Q: What does rev-vdW-DF2 with HSE06 band edges give for a vanadium atom occupying an As lattice site in α-As$_2$Te$_3$ (C2/m, no. 12) (4i site, CN = 6 (Te), d$_{avg}$ = 2.87 Å, each μ equal to that of the pure element) (remark: not checked against measurements)?
A: The formation energy with Fermi level in mid gap is -0.56 eV and the most stable charge with Fermi level in mid gap is 0.00 e.